{"formula": "underdense amorphous InGaZnO₄ of density 4.75 g/cm³", "case": "O atom (bonded to 3 In; 2.87 Å from the defect) at interstitial H (charge -1; as a hydroxyl; nearest metals Zn at 2.3 Å, Ga at 2.3 Å, In at 2.6 Å, In at 2.8 Å and In at 2.8 Å)", "xc": "DFT-r2SCAN", "remark": "such values missed their lab check; a learned potential made the glass; it may ionize in a larger cell; metals trap two of the electrons, and in HSE06 such forms are almost never as stable as charge +1; includes a lasting rearrangement of the glass", "C_Q(¹⁷O) [MHz]": 5.82, "EFG asymmetry parameter η": 0.34}
{"formula": "amorphous Al₂O₃ with 7.2 OH groups/nm²", "case": "Co atom (bonded to 7 C) of intact adsorbed CoCp(CO)2, adsorbed at a surface density of 0.90 × 10¹⁴ per cm²", "xc": "r²SCAN on r²SCAN+rVV10 geometries", "remark": "one small patch, and a learned potential made the glass; the surface is metastable, as it has a lower form", "atoms-in-molecules (AIM) charge on Co in the ground state [e]": 0.56, "Bader charge on Co in the core-hole state, including the charge of the hole [e]": 0.47, "increase in the adsorbate's Bader electron population with the core hole (an overestimate of the charge transfer)": 0.09}
{"formula": "(111) surface of germanium with every outermost atom terminated by a single hydrogen atom", "case": "etch step (*Ge)3GeH + H2O(g) → (*Ge)2GeH(OH) + *GeH (H2O breaking the Ge-Ge back bond), cell area 1.25 nm²", "xc": "HSE06-D3(BJ)//r²SCAN+rVV10 with a ωB97M-V cluster correction", "remark": "r2SCAN+rVV10 missed its lab check on barriers", "E_act (adsorbed reactants → TS) [eV]": 2.17, "E(TS) − E(separated reactants) [eV]": 2.06, "activation energy of the reverse reaction [eV]": 1.12, "overall energy barrier (largest rise from any state to a later one) [eV]": 2.17}
{"formula": "CH3C(O)2CC(CH2)O adsorbed on Mo(111)", "xc": "rev-vdW-DF2", "net Bader charge of the adsorbate [e]": -2.63, "ΔΦ upon adsorption (1 adsorbate per 1.2 nm²) [eV]": 0.00, "upper end of the adsorbate's harmonic vibrational spectrum [cm^-1]": 3054}